crystal; case; theory; remark; result
bare Ru(0001); "reaction CHO2* → CHO* + O* at a full inhibitor layer of HCOOH (bound by HCOOH → CHO2* + ½ H2; 7.6 per nm²), 1.57 nm² cell"; optB88-vdW//r2SCAN+rVV10; "r2SCAN+rVV10 missed its lab check on layers' densities and losses; the products may lie far above their lowest places"; reaction energy with products adsorbed 1.95 eV
the reaction C2H2* → CHC* + H* on Rh(111); -; r2SCAN+rVV10//rev-vdW-DF2; "not checked against measurements; the slab's lower magnetic state isn't used"; reaction energy for separately adsorbed reactants and products 0.17 eV
the reaction NiCl2* + H* → NiCl* + HCl* on Ni/Si-terminated NiSi(111); -; r2SCAN+rVV10//rev-vdW-DF2; this method puts whole depositions too far uphill; reaction energy for separately adsorbed reactants and products 1.37 eV
HfO₂ in the amorphous state; reaction Hf-O + HCl → Hf-Cl + H-O of one molecule with one Hf-O bond, at one 2.12 Å bond picked as typical, with the attacked Hf bonded to 7 O, and the leaving O to 4 Hf at angles of 97°, 103° and 104° to the bond; rev-vdW-DF2 on r2SCAN+rVV10 geometries; "the same calculation in r2SCAN+rVV10 missed its lab check on reaction energies; a learned potential made the glass; other bonds change too; the search is unsure in glasses with a metal; the molecule falls apart with no barrier; the attacked bond doesn't fully break; includes a lasting rearrangement of the glass"; reaction energy ΔE referenced to the isolated molecule and the bare glass, negative if favorable 2.03 eV